DFT results

According to r2SCAN+D3(BJ), C10H10Cl2HgN6O2 [P-1] (remark: doubtful) has a hole mass (harmonic mean over directions) of 1.934 m_e.